First-principles data

crystal  case  theory  remark  result
a single Pb adatom on W(100)  -  r2SCAN+rVV10  the slab's magnetism may be an artefact  exchange-reaction energy with a surface atom 1.274 eV
a-SiO2 (1.4 free OH nm⁻²)  etch step (*O)Si(OH)3 + H2O(g) → *OH + Si(OH)4(g) (H2O breaking the last Si-O back bond; once the site has reacted with 2 H2O), at the Si that starts bonded to O at 1.62, O at 1.63, O at 1.63 and O at 1.64 Å, whose 1.64 Å bond breaks, 1.45 nm² cell  transition-state theory on rev-vdW-DF2//r2SCAN+rVV10  r2SCAN+rVV10 missed its lab check on barriers; a higher saddle may lie on the way; one patch of a glass that a learned potential made; one site of one small amorphous model; the barrier may be largely the molecule's release from another site; the products lie above the transition state; the surface is metastable, as it has a lower form  log base 10 of the number of barrier crossings per second per open site from the gas at 250 °C and 1 Torr -4.6; log base 10 of the number of barrier crossings per second per open site from the gas at 600 °C and 1 Torr -2.1; log₁₀ of the surface reaction rate constant k (s⁻¹) from the adsorbed state at 25 °C -15.5; log₁₀ of the surface reaction rate constant k (s⁻¹) from the adsorbed state at 250 °C -3.1; log₁₀ of the surface reaction rate constant k (s⁻¹) from the adsorbed state at 600 °C 3.5